{"compound": "ordered CuTe₀.₂₅S₀.₇₅(101) slab", "space_group": "Pmn2₁, No. 31", "method": "r2SCAN meta-GGA", "E_surf [J/m2]": 0.42}
{"compound": "LiMn₃I₈", "space_group": "R3̄m, No. 166", "method": "r2SCAN+rVV10", "cell volume per atom [Å³ per atom]": 32.7}
{"compound": "Tm6RuO12", "space_group": "R-3", "method": "r2SCAN meta-GGA", "remark": "4f levels left out", "calculated band gap [eV]": 0.00}
{"compound": "Ti₂ReHg", "space_group": "P4/mmm, No. 123", "method": "Ziman's formula (on r2SCAN's electron-phonon coupling, with PBEsol's spin-orbit correction)", "temperature coefficient of the phonon-limited resistivity at 300 K (r2SCAN, with any spin-orbit correction) [% per K]": 0.368}
{"compound": "L12 FeNi₃", "system": "j: 0.6, double counting: fixed, bands: r2scan, kelvin: 600", "method": "r2SCAN+DMFT at 600 K with J = 0.6 eV and a fixed double counting", "relative change in resistivity for a tenfold reduction in the assumed scattering rate [%]": 12, "DMFT power factor in the paramagnetic state at 600 K [μW/(cm K²)]": 0.0, "paramagnetic-state electron thermal conductivity at 600 K from dynamical mean-field theory [W/(m·K)]": 22.8}
{"compound": "BaZn2BeO4", "space_group": "I-42m", "method": "r2SCAN meta-GGA", "magnetic moment per atom [μB/atom]": 0.00}
{"compound": "AuIn3O6", "space_group": "C2/m", "method": "HSE06 hybrid DFT", "calculated band gap [eV]": 1.30}
{"compound": "Sr4BiAsO", "space_group": "I4mm", "method": "r2SCAN meta-GGA", "clamped-ion permittivity ε_∞ computed with the r2SCAN functional": 7.35}
{"compound": "kesterite Ag₂ZnSiS₄", "method": "r2SCAN+rVV10", "cell volume per atom [Å³ per atom]": 20.5}
{"compound": "Sr2LaFe2O7", "space_group": "I4/mmm", "method": "r2SCAN meta-GGA", "density [g/cm^3]": 5.90, "E_compound − E_competing phases [meV per atom]": 7, "E_coh [eV atom⁻¹]": 5.69}
{"compound": "CaLaSn2", "space_group": "Amm2", "method": "r2SCAN meta-GGA", "shear modulus μ [GPa]": 29, "tensile modulus [GPa]": 74}
{"compound": "CsCuO2", "space_group": "Cmcm", "method": "r2SCAN's bands fitted to HSE06's (with spin-orbit coupling)", "HSE06+SOC band gap of the bands used [eV]": 2.98}
{"compound": "LiNiBO₃", "space_group": "C2/c, No. 15", "method": "r2SCAN+U", "magnetic moment per atom [μB/atom]": 0.00}
{"compound": "YNbNi2Sn2", "space_group": "R3m", "method": "r2SCAN meta-GGA", "magnetic moment per atom [μB/atom]": 0.00}
{"compound": "tetragonal double perovskite Sr2CdWO6", "space_group": "I4/m", "method": "HSE06 hybrid DFT", "calculated lowest direct bandgap [eV]": 4.63}
{"compound": "CaMg₂As₂(101̄1) slab", "space_group": "P3̄m1, No. 164", "method": "r2SCAN meta-GGA", "E_surf [J/m2]": 0.60}